Computed values

r²SCAN+rVV10 gives GeRbS₃Tl₂ in C2/m a magnitude of e²qQ/h at the Ge site of 23.6 MHz and a highest Ge NQR frequency of 3.83 MHz. r2SCAN gives Bi₂Mo₃O₁₆Te₂ in C2/c a C11 of 92.8 GPa, a C12 of 27.5 GPa, a C13 of 22.7 GPa, a C22 of 111 GPa, a C23 of 36.1 GPa and a C33 of 94.9 GPa. r2SCAN predicts that BaMg2Pd3 in P6/mmm has a distance between the nearest magnesium and palladium atoms of 2.68 Å and a distance between the nearest barium and magnesium atoms of 3.41 Å. HSE06 gives Cl₂F₄IrRb₂ in C2/m a magnitude of the largest Ir magnetic moment within atomic spheres of 0.55 Bohr magnetons.